Compound & Symmetry & System & Method & Remark & Result \\
\hline
YPd$_2$Sn & - & (110) slab, about 7 Å thick, with Rh for the outermost Pd & LDA & - & density of states within about 0.2 eV of the Fermi level 0.768 states/eV per atom \\
Zr3Ni4Si2 & P-62m & (10-10) surface, 16.3 Å film & r²SCAN+rVV10 & - & density of states within about 0.2 eV of the Fermi level 0.900 states/eV per atom \\
TiV$_6$Mn$_2$(100) surface & C2/m & 17.6 Å film & HSE06 & - & density of states within about 0.2 eV of the Fermi level 0.684 states/eV per atom \\
Ag3SF2 & Immm & (010) surface, 9.8 Å film & MS-B86bl & - & density of states within about 0.2 eV of the Fermi level 0.273 states/eV per atom \\
HgSnBi$_2$ & - & (11$\bar{2}$0) slab, about 9 Å thick ({110} on the underlying cubic axes), with Cd for the outermost Hg & AM05 & doubtful & density of states within about 0.2 eV of the Fermi level 0.582 states/eV per atom \\
Sr$_5$Ga$_2$(100) surface & C2/c & 9.0 Å film & r²SCAN+D3(BJ) & - & density of states within about 0.2 eV of the Fermi level 1.011 states/eV per atom \\
Y$_5$Pd$_4$In(101) surface & P4/mmm & 6.9 Å film & HSE06 & - & density of states within about 0.2 eV of the Fermi level 0.522 states/eV per atom \\
Zr$_3$Cr$_2$N$_5$(100) surface & C2/m & 4.4 Å film & HSE06 & - & density of states within about 0.2 eV of the Fermi level 0.188 states/eV per atom; spin polarisation near the Fermi level -69.17 %; largest spin moment on one atom 2.472 μB \\
Ti$_4$In(010) surface & Immm & 5.8 Å film & HSE06 & - & density of states within about 0.2 eV of the Fermi level 0.841 states/eV per atom \\
La$_6$GaSb$_2$(10$\bar{1}$0) surface & P$\bar{6}$2m & 14.7 Å film & HISS & - & density of states within about 0.2 eV of the Fermi level 1.069 states/eV per atom \\
Ti$_5$GaSb$_2$(101) surface & I4/mcm & 6.9 Å film & HSE06 & - & density of states within about 0.2 eV of the Fermi level 0.563 states/eV per atom \\
La$_2$CuAl$_6$Si$_4$(10$\bar{1}$1) surface & R$\bar{3}$m & 7.2 Å film & WC & - & density of states within about 0.2 eV of the Fermi level 0.360 states/eV per atom \\
Ru$_4$RhNi(11$\bar{2}$0) surface & P3m1 & 6.7 Å film & PBEsol & - & density of states within about 0.2 eV of the Fermi level 1.456 states/eV per atom \\
Y3Rh2NiIn3 & P-62m & (10-10) surface, 12.8 Å film & LDA & - & density of states within about 0.2 eV of the Fermi level 0.676 states/eV per atom \\
AgSnMnTe3 & P21/m & (010) surface, 8.1 Å film & HSE06 & - & density of states within about 0.2 eV of the Fermi level 0.207 states/eV per atom; spin polarisation near the Fermi level 98.16 %; largest spin moment on one atom 4.292 μB \\
ScFeGe(001) surface & I4/mmm & 12.5 Å film & PBEsol & doubtful & density of states within about 0.2 eV of the Fermi level 0.414 states/eV per atom; spin polarisation near the Fermi level -12.12 %; largest spin moment on one atom 0.270 μB \\